Calculated properties

With HSE06+D3, we obtain for α-gallium germanium telluride a formation energy from the elements of -0.27 eV per atom.